Computed values

optB88-vdW+U gives CdMnTe2 in Pmm2 (remark: not the ground state) a largest atomic spin magnetic moment of 4.607 μ_B. DFT (PBEsol) gives Ag2FeSnS4 in Fmm2 a largest atomic spin magnetic moment of 2.995 μ_B. DFT (PBEsol) predicts that Yb3LuCo8 in P-4m2 has a largest atomic spin magnetic moment of 1.328 μ_B. TASK gives CdNiC2O6 in R-3 (-2% biaxial strain in the (0001) plane) a largest atomic spin magnetic moment of 1.725 μ_B. HSE06 hybrid DFT predicts that sodium manganese trichloride (NaMnCl3) in R-3 (+1.5% biaxial strain in the (11-20) plane) has a largest atomic spin magnetic moment of 4.628 μ_B, an energy difference ΔE with respect to the unstrained lattice of 1.457 meV atom⁻¹ and an average of the two in-plane principal stresses (tension taken as positive) of 0.639 GPa. WC gives RbVCl3 in P63/mmc (on the lattice of CsVCl3) a largest atomic spin magnetic moment of 2.438 μ_B. Experiment gives unstrained RbVCl3 (P63/mmc) an ordered moment of 2.3 μB (for V, extrapolated to 0 K). HSE06 hybrid DFT predicts that Na2NiO2 in P-3m1 has a largest atomic spin magnetic moment of 1.547 μ_B. OFR2 gives MgCdVO4 in Cm a largest atomic spin magnetic moment of 0.988 μ_B. AM05 gives nickel carbodiimide (NiCN2) in R-3m a largest atomic spin magnetic moment of 1.158 μ_B. DFT-LDA predicts that Ti3RhCo2 in P4/mmm (remark: doubtful) has a largest atomic spin magnetic moment of 0.000 μ_B. MS-PBEl gives LiFeF6 in R-3 a largest atomic spin magnetic moment of 2.307 μ_B. DFT (PBEsol) gives Ba2V3O9 in P21 (+2.25% uniaxial strain along [001], other dimensions held) a largest atomic spin magnetic moment of 0.716 μ_B, an energy difference ΔE with respect to the unstrained lattice of 2.745 meV atom⁻¹ and an axial stress under uniaxial loading (tensile positive) of 2.676 GPa. HSE06 hybrid DFT predicts that NiPbF6 in R-3 has a largest atomic spin magnetic moment of 1.805 μ_B. HISS predicts that VSeBr in P21/m (at 6 GPa) has a largest atomic spin magnetic moment of 2.069 μ_B. SCAN predicts that Sr2ZrMnO6 in Fm-3m (remark: not the ground state) has a largest atomic spin magnetic moment of 2.661 μ_B. HSE06 hybrid DFT predicts that NiZnF4 in I-4 has a largest atomic spin magnetic moment of 1.763 μ_B. MS2 predicts that MoWOF8 in Cm has a largest atomic spin magnetic moment of 1.437 μ_B. HSE12s predicts that WRe3S6Te2 in P3m1 has a largest atomic spin magnetic moment of 0.571 μ_B. SCAN gives NiYScSiO6 in R3 a largest atomic spin magnetic moment of 1.672 μ_B. r2SCAN meta-GGA predicts that CoNbVO6 in P1 has a largest atomic spin magnetic moment of 2.677 μ_B. TASK predicts that CoGa2Se4 in I-42m (-1.5% biaxial strain in the (001) plane) has a largest atomic spin magnetic moment of 2.488 μ_B. r2SCAN meta-GGA predicts that MgV2Cl6 in C2/m (remark: not the ground state) has a largest atomic spin magnetic moment of 2.621 μ_B. PBEsol+U predicts that La2GaFeO6 in R-3 (remark: not the ground state) has a largest atomic spin magnetic moment of 4.154 μ_B. HSE06 hybrid DFT predicts that Cs2NiO2 in I4/mmm has a largest atomic spin magnetic moment of 1.459 μ_B.